DFT results

YF3 [P-3c1], (0001) surface, 3.5 Å film / HISS+SOC / theoretical E_g (direct) 9.531 eV
CsZnInCl6 [P312], neutral F interstitial, 27-atom cell, from the pure elements / DFT-PBEsol / formation enthalpy -1.00 eV
SrPbHf2O6 [Cm] / hybrid DFT (HSE06) / PbHfO3–SrHfO3 mixing energy (Ima2 endmembers as reference) 6.903 meV/atom
RhZnSn [F-43m] / DFT-PBEsol / average DOS within approximately ±0.4 eV of the Fermi level 0.458 states/eV per atom